## amorphous HfO2 on amorphous In3GaZn2O8, Zn atom (bonded to 3 O at 1.90 to 2.04 Å and 1 N at 2.01 Å; bonded to the added N; 1.3 Å into the amorphous In3GaZn2O8 from the interface) at an O vacancy with added NH (charge +2; 0.4 Å into the amorphous In3GaZn2O8 from the interface) in a stack
r²SCAN ΔSCF on HSE06 geometries results
remark: atoms' shifts narrowly missed their lab check; one small model of the interface; includes a wider rearrangement of the stack; the passivant doesn't stay bonded at the defect; a lower structure may be missing
XPS binding-energy shift of Zn 2p from the same atom's defect-free value: 0.25 eV

## hydroxylated hexagonal La2O3(0001), with 10.0 OH per nm², surface O atom (bonded to 2 H and 2 La; donating 2 H bonds to O; 0.3 Å above the adsorbate-free surface's top heavy atom) beside reacted HBr (split into Br (on La) and H (on O)), coverage 0.83 per nm²
r²SCAN ΔSCF on r²SCAN+rVV10 geometries results
remark: its lab check passed, but had no case like this; one of several forms of this termination; the surface is metastable, as it has a lower form; the substrate's O line converged slowly; other products may be lower; a little less sure, as it converged slowly
O 1s BE shift from the substrate signal: 4.11 eV
final-state contribution to the O 1s core-level shift relative to the substrate peak: 1.98 eV

## amorphous silicon nitride with excess silicon and 13 at.% incorporated H (SiN:H, simulated as Si52N56H16), one HF molecule
r²SCAN on r²SCAN+rVV10 geometries results
remark: not checked against measurements; the glass is a bond-switching model; for the intact gas, which may also react with the glass
E_sol (most stable site, vs. free gas, < 0 if bound, median of 5 cells): -0.49 eV

## beta-N4Si3, Ti_{Si}-C_{Si} pair, charge -3, spin 1/2, about C1 symmetry, nucleus: Si with 4 N at 1.67 to 1.76 Å, 3.03 Å from the atom with the most spin
PBEsol on HSE06 geometries results
Voronoi spin population of the atom: 0.007 electrons

## substrate-free Hf0.5Zr0.5O2 film 8 cation layers thick, cut parallel to the (100) plane of the tetragonal P42/nmc crystal, 3.6 × 3.6 × 5.2 Å cell setting, Hf/Zr ordered in alternate layers, substitutional NH on 1 O site(s) per 37 Å² of each surface
one-shot HSE06 on r²SCAN+rVV10 orbitals and geometries results
remark: not checked against measurements; the bare film is only metastable; it may have no barrier to the lower form; only metastable
substitution energy relative to the clean slab, per O replaced by NH, with NH3 as reactant and H2O as by-product (negative if exothermic): 0.755 eV

## tetragonal AlN2Ti (I4_1/amd), phosphorus trapped by the titanium vacancy, P with 3 N neighbours, one Al atom relocated onto the Ti sublattice, energy includes vacancy creation, P sourced from PH3 with H2 evolved, removed Ti to its pure element
PBEsol on rescaled r²SCAN geometries results
remark: not checked against measurements
solution energy E_sol excluding zero-point energy: 5.74 eV
solution energy with zero-point vibrational energy (ZPVE) evaluated at the r2SCAN level: 5.58 eV

## monoclinic (P21/c) Hf0.5Zr0.5O2 with Eu on 12.5% of the cation sites and compensating vacancies on 3.12% of the O sites, stress-free, one quasi-random Hf14Zr14Eu4O62 cell
r²SCAN+rVV10 results
mean Bader charge on Eu atoms: 2.21 e
mean Bader charge on Hf atoms: 2.71 e
mean Bader charge on Zr atoms: 2.67 e
mean Bader charge on O atoms: -1.36 e

## first intermediate of Si–O bond scission in SiF3-OSiH3 (SiO2 cluster model) by aqueous HF2⁻, 6 further explicit waters, etchant at 1 mol/L, associative path; at this point: adduct
B3LYP-D4/C-PCM results
r(Si–O_leaving): 1.636 Å

## hydroxylated (101) face of α-cristobalite SiO2 with 4.9 OH nm⁻² present as single silanols, gain peak (mostly the O-H stretch of weakly hydrogen-bonded OH bonded to Si) in the infrared difference spectrum (after less before, reacting groups only, field normal to the surface, 20 cm-1 line width) of the step O-H* + Hf(MeCp)2Me(OMe) → O-Hf(MeCp)2Me* + MeOH, in-plane cell area of 1.6 nm²
r²SCAN+rVV10 results
remark: not checked against measurements; the product may have lower forms
gain in integrated IR intensity per cell, taken as that of one line of matching height: 15 km/mol

## HNMe2 adsorbed on AlN(10-10), with one F on each top Al and one H on each top N, coverage 1.08 × 10¹⁴ cm⁻², molecular state
rev-vdW-DF2//r²SCAN+rVV10 results
remark: not checked against measurements
E_slab+ads − E_slab − E_ads,free: -0.79 eV

## hydroxylated m-HfO2(-111) slab carrying 2.3 terminal OH and 2.3 bridging OH groups per square nanometre, reaction O-H* + O-Mg(OH)* → (O)2Mg* + H2O (condensation; following O-H* + MgCp2 → O-Mg(C5H5)* + CpH and then O-Mg(C5H5)* + H2O → O-Mg(OH)* + CpH; the grafted Mg is bonded to two O and one OH of the surface), in-plane supercell area of 1.31 nm²
r²SCAN+rVV10 results
remark: not checked against measurements
reaction energy ΔE with the products at infinite separation: 2.76 eV
ΔE_rxn to the adsorbed products, prior to product desorption: 1.43 eV
gaseous product desorption energy: 1.32 eV

## antipolar orthorhombic (Pbca) Hf0.5Zr0.5O2 with Sc on 12.5% of the cation sites and compensating vacancies on 3.12% of the O sites, clamped to the polar phase's (001) plane at -2% biaxial strain, in its own lowest orientation, one quasi-random Hf14Zr14Sc4O62 cell
r²SCAN+rVV10 results
remark: not checked against measurements; the polar phase is strongly distorted
ΔE relative to the polar Pca2_1 film: -38.4 meV per formula unit